Simulation summary

Compound, Case, Functional, Remark, "Electron affinity (EA) based on the bulk conduction band edge, on the face with positive polarisation charge [eV]", Bulk-referenced electron affinity (negative polarization face) [eV]
isolated slab with 3 metal-atom layers built from bulk ferroelectric Pca21 Hf0.5Zr0.5O2 in the (001) orientation, "polar axis c, Hf and Zr in alternate planes, 1×2 cell, with 1 × (O²⁻ added on the positive face and O²⁻ taken off on the negative face) per 53 Å² cell", r2SCAN+rVV10, not checked against measurements; it may have no barrier to the lower form; only metastable; the k-mesh can miss a band edge, 3.93, 3.17